Relaxed structures from a DFT study of CH3CH(CH3)CH3 adsorbed on Al/Cu-terminated η2-CuAl(001) (axes b < c < a)

They can include metastable forms and reference structures, such as a clean host or a free molecule. Learned potentials proposed many of the starting structures, and made any amorphous part.

A slab (Al60C4Cu55H10), relaxed in rev-vdW-DF2 with the first 80 atoms held:
129
Lattice="11.861 0 0 -5.7262 10.3872 0 0 0 30" pbc="T T F"
Al 3.222 1.439 6
Cu 5.719 1.651 6.026
Al -0.295 3.516 6
Cu 2.202 3.728 6.026
Al 8.048 5.594 6
Cu -1.315 5.806 6.026
Al 4.531 7.671 6
Cu 7.028 7.883 6.026
Al 1.013 9.749 6
Cu 3.511 9.961 6.026
Al 8.217 1.863 6.053
Al 4.699 3.94 6.053
Al 1.182 6.018 6.053
Al -2.335 8.095 6.053
Al 6.008 10.173 6.053
Cu 1.074 1.818 7.314
Cu 9.417 3.895 7.314
Cu 5.9 5.973 7.314
Cu 2.382 8.05 7.314
Cu -1.135 10.128 7.314
Cu 10.333 1.429 7.399
Cu 6.815 3.507 7.399
Cu 3.298 5.584 7.399
Cu -0.219 7.662 7.399
Cu -3.737 9.739 7.399
Al 5.745 1.694 8.638
Al 2.228 3.772 8.638
Al -1.29 5.849 8.638
Al 7.054 7.926 8.638
Al 3.536 10.004 8.638
Al 2.954 0.985 8.86
Al -0.563 3.063 8.86
Al 7.78 5.14 8.86
Al 4.263 7.217 8.86
Al 0.745 9.295 8.86
Al 0.163 0.276 9.083
Al 8.507 2.353 9.083
Al 4.989 4.431 9.083
Al 1.472 6.508 9.083
Al -2.046 8.586 9.083
Cu 7.436 0.541 10.321
Cu 3.919 2.618 10.321
Cu 0.401 4.696 10.321
Cu -3.116 6.773 10.321
Cu 5.227 8.851 10.321
Cu 4.834 0.152 10.406
Cu 1.317 2.229 10.406
Cu -2.201 4.307 10.406
Cu 6.143 6.384 10.406
Cu 2.625 8.462 10.406
Al 9.552 0.107 11.668
Cu 0.189 0.319 11.694
Al 2.686 0.531 11.72
Al 6.035 2.185 11.668
Cu 8.532 2.397 11.694
Al -0.832 2.608 11.72
Al 2.517 4.262 11.668
Cu 5.015 4.474 11.694
Al 7.512 4.686 11.72
Al -1 6.34 11.668
Cu 1.497 6.551 11.694
Al 3.995 6.763 11.72
Al -4.518 8.417 11.668
Cu -2.02 8.629 11.694
Al 0.477 8.841 11.72
Cu 7.404 0.486 12.982
Cu 3.886 2.564 12.982
Cu 0.369 4.641 12.982
Cu -3.148 6.718 12.982
Cu 5.195 8.796 12.982
Cu 4.802 0.097 13.067
Cu 1.284 2.175 13.067
Cu -2.233 4.252 13.067
Cu 6.111 6.33 13.067
Cu 2.593 8.407 13.067
Al 0.214 0.362 14.305
Al 8.557 2.44 14.305
Al 5.04 4.517 14.305
Al 1.523 6.595 14.305
Al -1.995 8.672 14.305
Al 5.783 1.759 14.537
Al 2.271 3.845 14.52
Al -1.251 5.913 14.537
Al 7.093 7.991 14.537
Al 3.574 10.069 14.537
Al 2.986 1.038 14.759
Al -0.533 3.116 14.759
Al 7.812 5.194 14.761
Al 4.295 7.272 14.76
Al 0.777 9.349 14.761
Cu 10.254 1.295 16.076
Cu 6.737 3.372 16.075
Cu 3.218 5.449 16.071
Cu -0.299 7.528 16.075
Cu -3.817 9.605 16.075
Cu 7.697 0.986 16.186
Cu 4.181 3.061 16.181
Cu 0.662 5.14 16.182
Cu -2.853 7.217 16.186
Cu 5.489 9.294 16.185
Al 0.588 0.996 17.138
Al 8.935 3.08 17.124
Al 5.42 5.159 17.116
Al 1.901 7.236 17.117
Al -1.617 9.311 17.124
Cu 3.05 1.145 17.268
Al 5.518 1.318 17.32
Cu -0.47 3.224 17.269
Al 1.996 3.38 17.284
Cu 7.878 5.303 17.27
Al -1.51 5.469 17.32
Cu 4.359 7.38 17.27
Al 6.83 7.547 17.318
Cu 0.841 9.459 17.27
Al 3.312 9.625 17.318
H 2.535 4.283 19.284
H 4.624 5.303 20.167
H 2.446 6.594 20.193
H 4.624 3.528 20.375
C 2.636 4.429 20.392
H 0.893 5.741 20.425
C 4.133 4.463 20.687
C 1.956 5.756 20.715
H 2.41 2.294 20.782
H 0.879 3.204 20.803
C 1.946 3.25 21.072
H 4.312 4.593 21.767
H 2.007 5.963 21.797
H 2.016 3.344 22.168

A slab (Al60C4Cu55H10), relaxed in rev-vdW-DF2 with the first 80 atoms held:
129
Lattice="11.861 0 0 -5.7262 10.3872 0 0 0 30" pbc="T T F"
Al 3.222 1.439 6
Cu 5.719 1.651 6.026
Al -0.295 3.516 6
Cu 2.202 3.728 6.026
Al 8.048 5.594 6
Cu -1.315 5.806 6.026
Al 4.531 7.671 6
Cu 7.028 7.883 6.026
Al 1.013 9.749 6
Cu 3.511 9.961 6.026
Al 8.217 1.863 6.053
Al 4.699 3.94 6.053
Al 1.182 6.018 6.053
Al -2.335 8.095 6.053
Al 6.008 10.173 6.053
Cu 1.074 1.818 7.314
Cu 9.417 3.895 7.314
Cu 5.9 5.973 7.314
Cu 2.382 8.05 7.314
Cu -1.135 10.128 7.314
Cu 10.333 1.429 7.399
Cu 6.815 3.507 7.399
Cu 3.298 5.584 7.399
Cu -0.219 7.662 7.399
Cu -3.737 9.739 7.399
Al 5.745 1.694 8.638
Al 2.228 3.772 8.638
Al -1.29 5.849 8.638
Al 7.054 7.926 8.638
Al 3.536 10.004 8.638
Al 2.954 0.985 8.86
Al -0.563 3.063 8.86
Al 7.78 5.14 8.86
Al 4.263 7.217 8.86
Al 0.745 9.295 8.86
Al 0.163 0.276 9.083
Al 8.507 2.353 9.083
Al 4.989 4.431 9.083
Al 1.472 6.508 9.083
Al -2.046 8.586 9.083
Cu 7.436 0.541 10.321
Cu 3.919 2.618 10.321
Cu 0.401 4.696 10.321
Cu -3.116 6.773 10.321
Cu 5.227 8.851 10.321
Cu 4.834 0.152 10.406
Cu 1.317 2.229 10.406
Cu -2.201 4.307 10.406
Cu 6.143 6.384 10.406
Cu 2.625 8.462 10.406
Al 9.552 0.107 11.668
Cu 0.189 0.319 11.694
Al 2.686 0.531 11.72
Al 6.035 2.185 11.668
Cu 8.532 2.397 11.694
Al -0.832 2.608 11.72
Al 2.517 4.262 11.668
Cu 5.015 4.474 11.694
Al 7.512 4.686 11.72
Al -1 6.34 11.668
Cu 1.497 6.551 11.694
Al 3.995 6.763 11.72
Al -4.518 8.417 11.668
Cu -2.02 8.629 11.694
Al 0.477 8.841 11.72
Cu 7.404 0.486 12.982
Cu 3.886 2.564 12.982
Cu 0.369 4.641 12.982
Cu -3.148 6.718 12.982
Cu 5.195 8.796 12.982
Cu 4.802 0.097 13.067
Cu 1.284 2.175 13.067
Cu -2.233 4.252 13.067
Cu 6.111 6.33 13.067
Cu 2.593 8.407 13.067
Al 0.214 0.362 14.305
Al 8.557 2.44 14.305
Al 5.04 4.517 14.305
Al 1.523 6.595 14.305
Al -1.995 8.672 14.305
Al 5.786 1.762 14.53
Al 2.266 3.84 14.53
Al -1.251 5.915 14.535
Al 7.092 7.991 14.537
Al 3.575 10.07 14.535
Al 2.986 1.04 14.761
Al -0.531 3.117 14.762
Al 7.814 5.192 14.758
Al 4.292 7.273 14.758
Al 0.777 9.35 14.762
Cu 10.253 1.296 16.075
Cu 6.734 3.372 16.076
Cu 3.219 5.448 16.076
Cu -0.298 7.527 16.075
Cu -3.816 9.605 16.075
Cu 7.699 0.984 16.185
Cu 4.179 3.06 16.175
Cu 0.662 5.14 16.185
Cu -2.854 7.218 16.183
Cu 5.49 9.295 16.183
Al 0.591 1.001 17.126
Al 8.932 3.079 17.126
Al 5.416 5.155 17.13
Al 1.901 7.232 17.126
Al -1.618 9.31 17.126
Cu 3.05 1.149 17.272
Al 5.519 1.311 17.303
Cu -0.469 3.225 17.271
Al 2.001 3.389 17.303
Cu 7.879 5.303 17.265
Al -1.514 5.47 17.316
Cu 4.358 7.383 17.265
Al 6.827 7.543 17.313
Cu 0.842 9.456 17.271
Al 3.312 9.624 17.316
H 4.981 4.431 19.253
H 5.081 2.195 20.334
H 2.924 3.535 20.326
H 6.658 3.028 20.42
C 4.94 4.373 20.373
H 2.973 5.319 20.405
H 6.74 5.586 20.596
H 5.227 6.525 20.593
C 5.612 3.06 20.764
C 3.462 4.396 20.756
C 5.689 5.582 20.925
H 5.613 2.939 21.86
H 3.348 4.348 21.851
H 5.677 5.567 22.027

A slab (Al60C4Cu55H10), relaxed in rev-vdW-DF2 with the first 80 atoms held:
129
Lattice="11.861 0 0 -5.7262 10.3872 0 0 0 30" pbc="T T F"
Al 3.222 1.439 6
Cu 5.719 1.651 6.026
Al -0.295 3.516 6
Cu 2.202 3.728 6.026
Al 8.048 5.594 6
Cu -1.315 5.806 6.026
Al 4.531 7.671 6
Cu 7.028 7.883 6.026
Al 1.013 9.749 6
Cu 3.511 9.961 6.026
Al 8.217 1.863 6.053
Al 4.699 3.94 6.053
Al 1.182 6.018 6.053
Al -2.335 8.095 6.053
Al 6.008 10.173 6.053
Cu 1.074 1.818 7.314
Cu 9.417 3.895 7.314
Cu 5.9 5.973 7.314
Cu 2.382 8.05 7.314
Cu -1.135 10.128 7.314
Cu 10.333 1.429 7.399
Cu 6.815 3.507 7.399
Cu 3.298 5.584 7.399
Cu -0.219 7.662 7.399
Cu -3.737 9.739 7.399
Al 5.745 1.694 8.638
Al 2.228 3.772 8.638
Al -1.29 5.849 8.638
Al 7.054 7.926 8.638
Al 3.536 10.004 8.638
Al 2.954 0.985 8.86
Al -0.563 3.063 8.86
Al 7.78 5.14 8.86
Al 4.263 7.217 8.86
Al 0.745 9.295 8.86
Al 0.163 0.276 9.083
Al 8.507 2.353 9.083
Al 4.989 4.431 9.083
Al 1.472 6.508 9.083
Al -2.046 8.586 9.083
Cu 7.436 0.541 10.321
Cu 3.919 2.618 10.321
Cu 0.401 4.696 10.321
Cu -3.116 6.773 10.321
Cu 5.227 8.851 10.321
Cu 4.834 0.152 10.406
Cu 1.317 2.229 10.406
Cu -2.201 4.307 10.406
Cu 6.143 6.384 10.406
Cu 2.625 8.462 10.406
Al 9.552 0.107 11.668
Cu 0.189 0.319 11.694
Al 2.686 0.531 11.72
Al 6.035 2.185 11.668
Cu 8.532 2.397 11.694
Al -0.832 2.608 11.72
Al 2.517 4.262 11.668
Cu 5.015 4.474 11.694
Al 7.512 4.686 11.72
Al -1 6.34 11.668
Cu 1.497 6.551 11.694
Al 3.995 6.763 11.72
Al -4.518 8.417 11.668
Cu -2.02 8.629 11.694
Al 0.477 8.841 11.72
Cu 7.404 0.486 12.982
Cu 3.886 2.564 12.982
Cu 0.369 4.641 12.982
Cu -3.148 6.718 12.982
Cu 5.195 8.796 12.982
Cu 4.802 0.097 13.067
Cu 1.284 2.175 13.067
Cu -2.233 4.252 13.067
Cu 6.111 6.33 13.067
Cu 2.593 8.407 13.067
Al 0.214 0.362 14.305
Al 8.557 2.44 14.305
Al 5.04 4.517 14.305
Al 1.523 6.595 14.305
Al -1.995 8.672 14.305
Al 5.783 1.758 14.537
Al 2.266 3.838 14.535
Al -1.249 5.916 14.531
Al 7.093 7.995 14.53
Al 3.576 10.07 14.535
Al 2.983 1.04 14.758
Al -0.532 3.117 14.762
Al 7.812 5.195 14.761
Al 4.295 7.272 14.762
Al 0.78 9.347 14.758
Cu 10.254 1.295 16.075
Cu 6.736 3.373 16.075
Cu 3.218 5.451 16.075
Cu -0.3 7.527 16.076
Cu -3.816 9.603 16.076
Cu 7.699 0.985 16.183
Cu 4.181 3.063 16.183
Cu 0.664 5.139 16.185
Cu -2.856 7.215 16.175
Cu 5.488 9.295 16.185
Al 0.592 0.999 17.126
Al 8.935 3.078 17.125
Al 5.417 5.156 17.126
Al 1.898 7.234 17.126
Al -1.618 9.31 17.13
Cu 3.049 1.151 17.265
Al 5.518 1.311 17.313
Cu -0.467 3.224 17.271
Al 2.004 3.392 17.316
Cu 7.877 5.303 17.272
Al -1.515 5.467 17.304
Cu 4.357 7.38 17.271
Al 6.827 7.544 17.303
Cu 0.844 9.458 17.266
Al 3.312 9.625 17.316
H -2.055 8.591 19.252
H -1.845 6.361 20.331
H -4.064 7.599 20.33
H -0.309 7.268 20.414
C -2.089 8.53 20.372
H -4.098 9.382 20.411
H 3.825 0.306 20.59
H -0.347 9.825 20.595
C -1.355 7.25 20.761
C -3.565 8.483 20.759
C -1.396 9.773 20.924
H -1.345 7.129 21.856
H -3.674 8.43 21.855
H -1.408 9.758 22.026

A slab (Al60C4Cu55H10), relaxed in rev-vdW-DF2 with the first 80 atoms held:
129
Lattice="11.861 0 0 -5.7262 10.3872 0 0 0 30" pbc="T T F"
Al 3.222 1.439 6
Cu 5.719 1.651 6.026
Al -0.295 3.516 6
Cu 2.202 3.728 6.026
Al 8.048 5.594 6
Cu -1.315 5.806 6.026
Al 4.531 7.671 6
Cu 7.028 7.883 6.026
Al 1.013 9.749 6
Cu 3.511 9.961 6.026
Al 8.217 1.863 6.053
Al 4.699 3.94 6.053
Al 1.182 6.018 6.053
Al -2.335 8.095 6.053
Al 6.008 10.173 6.053
Cu 1.074 1.818 7.314
Cu 9.417 3.895 7.314
Cu 5.9 5.973 7.314
Cu 2.382 8.05 7.314
Cu -1.135 10.128 7.314
Cu 10.333 1.429 7.399
Cu 6.815 3.507 7.399
Cu 3.298 5.584 7.399
Cu -0.219 7.662 7.399
Cu -3.737 9.739 7.399
Al 5.745 1.694 8.638
Al 2.228 3.772 8.638
Al -1.29 5.849 8.638
Al 7.054 7.926 8.638
Al 3.536 10.004 8.638
Al 2.954 0.985 8.86
Al -0.563 3.063 8.86
Al 7.78 5.14 8.86
Al 4.263 7.217 8.86
Al 0.745 9.295 8.86
Al 0.163 0.276 9.083
Al 8.507 2.353 9.083
Al 4.989 4.431 9.083
Al 1.472 6.508 9.083
Al -2.046 8.586 9.083
Cu 7.436 0.541 10.321
Cu 3.919 2.618 10.321
Cu 0.401 4.696 10.321
Cu -3.116 6.773 10.321
Cu 5.227 8.851 10.321
Cu 4.834 0.152 10.406
Cu 1.317 2.229 10.406
Cu -2.201 4.307 10.406
Cu 6.143 6.384 10.406
Cu 2.625 8.462 10.406
Al 9.552 0.107 11.668
Cu 0.189 0.319 11.694
Al 2.686 0.531 11.72
Al 6.035 2.185 11.668
Cu 8.532 2.397 11.694
Al -0.832 2.608 11.72
Al 2.517 4.262 11.668
Cu 5.015 4.474 11.694
Al 7.512 4.686 11.72
Al -1 6.34 11.668
Cu 1.497 6.551 11.694
Al 3.995 6.763 11.72
Al -4.518 8.417 11.668
Cu -2.02 8.629 11.694
Al 0.477 8.841 11.72
Cu 7.404 0.486 12.982
Cu 3.886 2.564 12.982
Cu 0.369 4.641 12.982
Cu -3.148 6.718 12.982
Cu 5.195 8.796 12.982
Cu 4.802 0.097 13.067
Cu 1.284 2.175 13.067
Cu -2.233 4.252 13.067
Cu 6.111 6.33 13.067
Cu 2.593 8.407 13.067
Al 0.214 0.362 14.305
Al 8.557 2.44 14.305
Al 5.04 4.517 14.305
Al 1.523 6.595 14.305
Al -1.995 8.672 14.305
Al 5.784 1.76 14.535
Al 2.265 3.836 14.537
Al -1.251 5.915 14.535
Al 7.095 7.994 14.53
Al 3.575 10.073 14.53
Al 2.988 1.037 14.758
Al -0.534 3.118 14.758
Al 7.812 5.195 14.762
Al 4.295 7.272 14.761
Al 0.778 9.349 14.762
Cu 10.254 1.293 16.077
Cu 6.737 3.372 16.075
Cu 3.219 5.45 16.075
Cu -0.299 7.528 16.075
Cu -3.818 9.604 16.076
Cu 7.697 0.985 16.185
Cu 4.181 3.063 16.183
Cu 0.664 5.14 16.183
Cu -2.853 7.216 16.185
Cu 5.488 9.292 16.175
Al 0.591 1 17.13
Al 8.936 3.077 17.126
Al 5.417 5.155 17.125
Al 1.9 7.233 17.126
Al -1.62 9.311 17.126
Cu 3.053 1.148 17.265
Al 5.521 1.315 17.316
Cu -0.468 3.228 17.266
Al 2.001 3.388 17.313
Cu 7.877 5.301 17.271
Al -1.514 5.47 17.316
Cu 4.359 7.381 17.272
Al 6.828 7.544 17.303
Cu 0.84 9.457 17.271
Al 3.31 9.621 17.303
H 0.168 0.258 19.248
H 6.553 8.415 20.317
H 4.317 9.618 20.334
C 0.141 0.193 20.368
H 9.98 1.013 20.422
H -3.786 9.345 20.393
H 1.866 1.512 20.587
H 0.299 2.358 20.593
C -4.828 9.31 20.747
C 10.53 0.121 20.764
C 0.819 1.444 20.921
H -4.811 9.184 21.842
H 10.428 0.062 21.86
H 0.813 1.425 22.023

A slab (Al60C4Cu55H10), relaxed in rev-vdW-DF2 with the first 80 atoms held:
129
Lattice="11.861 0 0 -5.7262 10.3872 0 0 0 30" pbc="T T F"
Al 3.222 1.439 6
Cu 5.719 1.651 6.026
Al -0.295 3.516 6
Cu 2.202 3.728 6.026
Al 8.048 5.594 6
Cu -1.315 5.806 6.026
Al 4.531 7.671 6
Cu 7.028 7.883 6.026
Al 1.013 9.749 6
Cu 3.511 9.961 6.026
Al 8.217 1.863 6.053
Al 4.699 3.94 6.053
Al 1.182 6.018 6.053
Al -2.335 8.095 6.053
Al 6.008 10.173 6.053
Cu 1.074 1.818 7.314
Cu 9.417 3.895 7.314
Cu 5.9 5.973 7.314
Cu 2.382 8.05 7.314
Cu -1.135 10.128 7.314
Cu 10.333 1.429 7.399
Cu 6.815 3.507 7.399
Cu 3.298 5.584 7.399
Cu -0.219 7.662 7.399
Cu -3.737 9.739 7.399
Al 5.745 1.694 8.638
Al 2.228 3.772 8.638
Al -1.29 5.849 8.638
Al 7.054 7.926 8.638
Al 3.536 10.004 8.638
Al 2.954 0.985 8.86
Al -0.563 3.063 8.86
Al 7.78 5.14 8.86
Al 4.263 7.217 8.86
Al 0.745 9.295 8.86
Al 0.163 0.276 9.083
Al 8.507 2.353 9.083
Al 4.989 4.431 9.083
Al 1.472 6.508 9.083
Al -2.046 8.586 9.083
Cu 7.436 0.541 10.321
Cu 3.919 2.618 10.321
Cu 0.401 4.696 10.321
Cu -3.116 6.773 10.321
Cu 5.227 8.851 10.321
Cu 4.834 0.152 10.406
Cu 1.317 2.229 10.406
Cu -2.201 4.307 10.406
Cu 6.143 6.384 10.406
Cu 2.625 8.462 10.406
Al 9.552 0.107 11.668
Cu 0.189 0.319 11.694
Al 2.686 0.531 11.72
Al 6.035 2.185 11.668
Cu 8.532 2.397 11.694
Al -0.832 2.608 11.72
Al 2.517 4.262 11.668
Cu 5.015 4.474 11.694
Al 7.512 4.686 11.72
Al -1 6.34 11.668
Cu 1.497 6.551 11.694
Al 3.995 6.763 11.72
Al -4.518 8.417 11.668
Cu -2.02 8.629 11.694
Al 0.477 8.841 11.72
Cu 7.404 0.486 12.982
Cu 3.886 2.564 12.982
Cu 0.369 4.641 12.982
Cu -3.148 6.718 12.982
Cu 5.195 8.796 12.982
Cu 4.802 0.097 13.067
Cu 1.284 2.175 13.067
Cu -2.233 4.252 13.067
Cu 6.111 6.33 13.067
Cu 2.593 8.407 13.067
Al 0.214 0.362 14.305
Al 8.557 2.44 14.305
Al 5.04 4.517 14.305
Al 1.523 6.595 14.305
Al -1.995 8.672 14.305
Al 5.783 1.76 14.537
Al 2.265 3.837 14.537
Al -1.246 5.922 14.521
Al 7.092 7.991 14.537
Al 3.575 10.069 14.537
Al 2.986 1.039 14.761
Al -0.531 3.116 14.76
Al 7.811 5.194 14.758
Al 4.295 7.272 14.761
Al 0.778 9.35 14.76
Cu 10.253 1.296 16.076
Cu 6.737 3.373 16.075
Cu 3.219 5.45 16.075
Cu -0.299 7.527 16.071
Cu -3.817 9.606 16.075
Cu 7.698 0.985 16.185
Cu 4.18 3.063 16.186
Cu 0.664 5.14 16.183
Cu -2.856 7.217 16.18
Cu 5.49 9.295 16.186
Al 0.592 1.002 17.125
Al 8.931 3.074 17.137
Al 5.417 5.158 17.124
Al 1.902 7.236 17.117
Al -1.616 9.316 17.114
Cu 3.05 1.15 17.27
Al 5.521 1.316 17.318
Cu -0.467 3.224 17.27
Al 2.001 3.396 17.32
Cu 7.874 5.303 17.268
Al -1.521 5.459 17.286
Cu 4.36 7.381 17.27
Al 6.833 7.547 17.32
Cu 0.841 9.458 17.27
Al 3.312 9.625 17.318
H -1.024 6.416 19.289
H -1.225 8.746 20.137
H 0.996 7.531 20.209
H -2.755 7.843 20.334
C -0.967 6.593 20.395
H 1.051 5.765 20.473
C 0.517 6.691 20.739
C -1.705 7.902 20.661
H -1.131 4.463 20.837
H -2.693 5.317 20.779
C -1.639 5.409 21.084
H -1.7 8.137 21.739
H 0.653 6.86 21.82
H -1.61 5.534 22.178
